According to r2SCAN+rVV10, the band of the Si-H stretch of SiH3 bonded to C (the higher in wavenumber of 2 such; one mode per cell) at the reacting site after the step SiH4(g) → SiH3* + H* (at the two atoms of one dimer (bare Si and bare C)) on bare Si(001) slab with the (2×1) reconstruction (cell area 2.4 nm²) (remark: the structure has an imaginary mode, so may not be a minimum; the product may have lower forms) has a ⟨d⟩ of the stretching bonds of 1.481 angstrom and a longitudinal interatomic force constant (Cartesian IFC) of the bond of 16.8 eV/Å².